| compound | symmetry | system | theory | remark | result |
|---|---|---|---|---|---|
| ZnO (space group P63mc) doped with 2.6×10²¹ cm⁻³ B (6.25% of the Zn sublattice) | - | periodic array of neutral dopants, at the undoped r2SCAN lattice | r2SCAN | not checked against measurements | shift of the Fermi level relative to the conduction band edge due to spin-orbit coupling (rigid-band undoped host, same electron count) 0.000 eV |
| methylated amorphous SiO2 with 2.8 × 10¹⁴ Si-CH3/cm² and 1.4 × 10¹⁴ OH/cm² (SiOCH model) | - | HfCl4 adsorbed on a full inhibitor layer of butylphosphonic acid (bound by BuPO3H2 + OH* → PC4H10O3* + H2O; 0.7 per nm²), 1.45 nm² cell | ωB97M-V//r2SCAN+rVV10 | not checked against measurements; one patch of a glass that a learned potential made; the slab may have a lower form | molecular adsorption energy, E(surface + molecule) − E(surface) − E(molecule) -1.77 eV |
| fully strained (unrelaxed in-plane) epitaxial V layer on Ir(100) | - | 3 monolayers | r2SCAN+rVV10 | - | electronic work function (EWF) 3.70 eV; nearest-neighbour distance between first-layer atoms and substrate Ir atoms 2.58 Å; size of the outermost atomic layer's Hirshfeld spin moment, per atom 1.79 μB; top-layer d-band centroid relative to the Fermi energy 0.62 eV |
| indium gallium zinc oxide (InGaZnO4) | #10 | O–Al complex (O_{i}–Al_{Zn}), Ga and Zn ordered in rows, charge -1, on the O site with 2 Ga at 1.89 to 1.90 Å and 2 Zn at 1.99 to 2.34 Å | r2SCAN | such values missed their lab check, which had only other elements | initial-state ΔBE(Zn 2p) vs. defect-free crystal (single atom at r = 2.3 Å from defect center) -0.48 eV; initial-state ΔBE(Ga 2p) vs. defect-free crystal (single atom at r = 2.5 Å from defect center) -0.66 eV; initial-state ΔBE(Ga 2p) vs. defect-free crystal (single atom at r = 2.6 Å from defect center) -0.57 eV; initial-state ΔBE(Zn 2p) vs. defect-free crystal (single atom at r = 3.2 Å from defect center) -0.80 eV; initial-state ΔBE(Zn 2p) vs. defect-free crystal (single atom at r = 3.3 Å from defect center) -0.48 eV |
| conversion of [Ge(H2O)4]²⁺ to [GeCl(H2O)2]⁺ in water by uptake of one Cl⁻ ion and loss of 2 H2O | - | - | r2SCAN-D4/SMD//B3LYP-D4 with 12 explicit outer waters | the same calculation in ωB97M-V/SMD missed its lab check; the method's mean absolute error on like measurements is 1.9 log units | log10 of the association constant at 25 °C 3.7 |
| hafnium monosilicide (HfSi) | #62 | 0.2 at.% excess Hf | PBEsol + transition-state theory with r2SCAN vibrations | the same calculation in r2SCAN missed its lab check on diffusion in compounds; a lower path may exist | activation energy for net-transport (non-tracer) diffusion of Hf along the c axis at 300 °C 3.53 eV; log₁₀(Dc / cm² s⁻¹) for net Hf transport at 100 °C (non-tracer) -51.2; log₁₀(Dc / cm² s⁻¹) for net Hf transport at 300 °C (non-tracer) -34.5; log₁₀(Dc / cm² s⁻¹) for net Hf transport at 400 °C (non-tracer) -29.9 |
| gas-phase reaction Co(acnac)2 → Co(acnac) + acnac | - | acnac: 4-methylamino-3-penten-2-onato | ωB97M-V//PBE0-D3(BJ) | not checked against measurements; a ground state's spin is unsure | bond dissociation enthalpy at 298 K 427.0 kJ mol⁻¹; ΔrG (298 K, 1 bar) 365 kJ mol⁻¹; ΔrG (500 K, 1 bar) 321 kJ mol⁻¹; ΔrG (700 K, 1 bar) 278 kJ mol⁻¹ |
| t-phase Hf0.5Zr0.5O2 (space group P42/nmc) with 6.25 cation% Si | - | clamped to the polar phase's (001) plane at -1% biaxial strain, in its own lowest orientation, one quasi-random Hf15Zr15Si2O64 cell | r2SCAN+rVV10 | the tetragonal cell is distorted, and is tetragonal only on average | mean Born charge of silicon 3.92 e; mean Born charge of hafnium 5.23 e; mean Born charge of zirconium 5.32 e; mean Born charge of oxygen -2.60 e |
| amorphous gallium zinc oxide with an atomic Ga:Zn ratio of 1:5 | - | O atom (bonded to 1 Ga and 2 Zn; 2.90 Å from the defect) at an O vacancy (charge +2; the missing O was bonded to 4 Zn; nearest metals Zn at 1.9 Å, Zn at 2.4 Å, Zn at 2.7 Å, Zn at 2.8 Å and Ga at 3.1 Å) | LAK on r2SCAN geometries | such values missed their lab check; a learned potential made the glass; includes a lasting rearrangement of the glass | NQCC C_Q for ¹⁷O 4.40 MHz |
| combined attack of HF and H3O⁺ on a Ge(SiH3)(OH)2-SiH3 cluster representing SiGe with Ge–Si bond rupture in aqueous medium | - | 3 further explicit waters, etchant at 1 mol/L, its parts already together, an alternative to the lowest path found, associative path | ωB97M-V/C-PCM//B3LYP-D4 | this method missed its lab check; ωB97M-V's barriers for Ge and SiGe are far above those from measured etch rates | overall free-energy barrier ΔG‡ (25 °C, largest climb from the reactants or any earlier minimum) 184.2 kJ mol⁻¹ |
| fluorinated (010)-oriented beta-phase Ga2O3, fluorine areal density 11.6×10¹⁴ cm⁻² | - | reaction Ga* + F* + CH3OH(g) → Ga(OCH3)* + HF(g) at a top Ga atom (originally bonded to 3 F and 2 O), 1.37 nm² cell | ωB97M-V//r2SCAN+rVV10 | not checked against measurements; the surface is metastable, as it has a lower form | ligand uptake energy (negative = exothermic) -0.21 eV |
| SiBrCl* → SiBr* + Cl* on the Si/Ti-terminated C54-TiSi2(131) surface (lattice parameters a < b < c) | - | - | harmonic transition-state theory on rev-vdW-DF2 | this method missed its lab check on barriers | log10 of the forward rate constant in s⁻¹ at 200 °C 11.5; log10 of the forward rate constant in s⁻¹ at 300 °C 12.0; log10 of the forward rate constant in s⁻¹ at 400 °C 12.3 |
| vitreous Si4O5N2 | - | reaction Si-O + H2O → Si-OH + H-O of one molecule with one Si-O bond, at one 1.62 Å bond picked as typical, with the attacked Si bonded to 4 O, and the leaving O to 2 Si at an angle of 128° to the bond | r2SCAN+rVV10 | this method missed its lab check on reaction energies; a learned potential made the glass; other bonds change too | ΔG_rxn (25 °C, each gas at 1 bar) 1.07 eV; ΔG_rxn (400 °C, each gas at 1 bar) 1.70 eV; ΔG_rxn (900 °C, each gas at 1 bar) 2.50 eV |
| cadmium(II) selenide (CdSe) | #216 | shear displacement of 1/2[1-10] across the (110) slip plane | LDA on r2SCAN geometries | not checked against measurements | γus (normal relaxation only) 620 mJ/m² |
| BPSG with an atomic ratio B:P:Si = 3:2:14 (modeled as Si28B6P4O75) | - | one He atom | rev-vdW-DF2 on r2SCAN+rVV10 geometries | not checked against measurements; the glass is a bond-switching model | median Ea for permeation (highest transition state on the easiest route through the glass vs. the free gas, n = 5 cells) 0.21 eV; median Ea for diffusion (highest transition state on the easiest route through the glass vs. the most stable site, n = 5 cells) 0.26 eV |
| gas-phase DEA reaction WCl2Br2 + e⁻ → WCl2Br + Br⁻ | - | - | CCSD(T)//ωB97X-D3(BJ) | not checked against measurements | thermodynamic energy threshold E_thr at 0 K -0.11 eV |